DFT results

Task: estimate the MACE-MPA-0 (machine-learned potential) result for Zn5S4Se (R3m) (remark: without LO-TO splitting).
Answer: highest Γ-point phonon frequency 312 cm-1

Task: estimate the DFT-PBEsol result for CdHg5Te6 (P31m) (applied [1-100]–[0001] shear of +1.5%).
Answer: calculated band gap 0.00 eV

Q: What does DFT-PBE give for HfO10Ti2Zr2 (R-3m)?
A: The formation enthalpy is -3.14 eV/atom.

Task: estimate the HSE06@PBE result for thortveitite-type Ge2In2O7 (C2/m) (biaxially strained by +2.4% in the (010) plane).
Answer: calculated band gap 3.28 eV
Experimentally, unstrained Ge2In2O7 (C2/m) has a band gap of 4.43 eV.

Q: What does DFT-PBEsol give for Ga2La (P6/mmm) (biaxially strained by +1.5% in the (0001) plane, cell otherwise fixed)?
A: The lowest zone-center optical phonon frequency (negative if imaginary) is 44.51 cm-1.

Task: estimate the DFT-PBEsol result for Ta2As3P (Cm) (-1% uniaxial strain along [001]).
Answer: volume 17.1 Å³ per atom

Q: What does DFT (r2SCAN) give for Cu2Ir2MoW3 (Pm) (biaxially strained by +1.5% in the (010) plane)?
A: The N(E) within ~0.2 eV of E_F is 0.696 states/eV per atom, the E_strained − E_unstrained is 10.39 meV/atom and the mean in-plane stress σ_∥ (positive = tensile) is 7.518 GPa.

Q: What does vdW-DF-cx give for GeSiVZr (Pmm2) (biaxially strained by +2.4% in the (001) plane)?
A: The volume is 16.5 Å³ per atom.